First-principles data

| Compound | Case | Functional | Remark | Solute binding energy relative to a substitutional site in bulk TaN, negative if bound [eV] |
|---|---|---|---|---|
| O substituting for N at the (10-12) twin boundary in WC-type TaN | substituting on the most compressed N site, one solute atom per 0.69 nm² | r2SCAN | not checked against measurements | -0.94 |